We ran r2SCAN meta-GGA on Cd substituting for Nb in Nb3Te (Pm-3n) (1 in 24) and found that its lattice constant a is 5.290 Å, its mean distance from the doped site to its 14 nearest neighbours is 3.117 Å and its change in volume per atom is 1.246 %.
When FeRh4ZnSnPb (I-4m2, No. 119) is calculated with DFT (PBEsol), the density is 11.81 g/cm³, the mean distance to the nearest neighbour is 2.689 Å, the lattice constant a is 5.924 Å, the lattice constant c is 13.76 Å, the mean distance from Pb to its 12 nearest neighbours is 2.806 Å and the mean distance from Sn to its 12 nearest neighbours is 2.782 Å.